According to HSE06 hybrid DFT, monoclinic Pb8Se3Te2S3 (P2/m) (remark: doubtful: it includes the strain energy of another functional's geometry) has a ΔH_mix relative to Pb8Se3Te5 (P2/m) and Pb8Se3S5 (P2/m) of 34.86 meV/atom.